DFT results

RbPBr<sub>6</sub> (space group C2/m), +3% biaxial strain in the (001) plane, other dimensions held by DFT-HSE06 → computed E<sub>g</sub>^dir 1.739 eV, E(ε) − E(0) 1.744 meV atom⁻¹, mean biaxial stress (tension positive) 0.223 GPa
NbV<sub>3</sub>Hf<sub>2</sub>N<sub>6</sub> (space group P-6m2), on the lattice of Hf2Ta3NbN6 by r2SCAN+rVV10 → density of states within about 0.4 eV of the Fermi energy 0.441 states/eV per atom
ZnNiRuY<sub>2</sub> (space group Imm2), +2% biaxial strain in the (001) plane by MACE-MPA-0 (machine-learned potential) (remark: without LO-TO splitting) → maximum zone-center phonon frequency (no LO-TO splitting) 186 cm-1
BePb3S4 (space group C2/m) by DFT-HSE06 → mean atomic volume 26 A^3/atom
RhIrSr (space group Imma) by optB88-vdW (remark: doubtful: it includes the strain energy of another functional's geometry) → formation energy from the elements -0.4 eV per atom
Heusler GaMnCo<sub>2</sub> (space group Fm-3m), +4.5% uniaxial strain along [111], other dimensions held by DFT (LDA) → magnetization M 1.0 μB per atom; vs experimental value: unstrained GaMnCo2 (cubic Heusler, Fm-3m): saturation moment per atom = 1.01 μB
NiAs-type niobium monosulfide by DFT-HSE06 → frequency of the lowest Γ-point optical mode (negative values denote imaginary frequencies) 152.8 cm-1
YNa<sub>2</sub>SbO<sub>4</sub> (space group P2/m) by r2SCANh → computed E<sub>g</sub>^dir 2.693 eV
Ni<sub>3</sub>Eu (space group R-3m) by DFT-HSE06 (remark: doubtful: the cells may be in different spin or electronic states, so their differences needn't come from the stated change) → formation energy from the elements 0.0 eV per atom
Ca6InGaO2 (space group Fm-3m) by MACE-MPA-0 (machine-learned potential) → frequency of the lowest Γ-point optical mode (negative values denote imaginary frequencies) 29.19 cm-1
In2AlSb3 (space group P3m1), on the lattice of In2GaSb3 by DFT-PBEsol (remark: doubtful: the gap is so narrow that the bands may be crossed or inverted) → computed E<sub>g</sub>^dir 0.114 eV
TlRu<sub>2</sub>Sc<sub>3</sub> (space group P4/mmm) by DFT-r2SCAN → mean atomic volume 18 A^3/atom
orthorhombic Sb2Se3 (space group Pnma), +2% uniaxial strain along [001], other dimensions held by rVV10 → frequency of the lowest Γ-point optical mode (negative values denote imaginary frequencies) 11.74 cm-1
MgBe<sub>3</sub>S<sub>2</sub>Se<sub>2</sub> (space group R3m) by DFT-PBEsol → low-frequency dielectric constant 8
TiZnGa2 (space group C2/m) by PBEsol+DMFT → long-time d-shell moment in the paramagnet (maximum over sites) 0.119 μ_B, maximum equal-time d-shell moment 1.662 μ_B, ratio of the quasiparticle effective mass to the band mass 1.130
orthorhombic LaYO3 (space group Pnma), +2.4% biaxial strain in the (001) plane, other dimensions held by r2SCAN+D3(BJ)-ATM → computed VBM–CBM gap 4.9 eV